Calculated properties

Ta2S5 (P2/m), at 3 GPa
functional: MACE-MPA-0 (machine-learned potential)
enthalpy difference with respect to the Cmmm structure: -7.180 meV atom⁻¹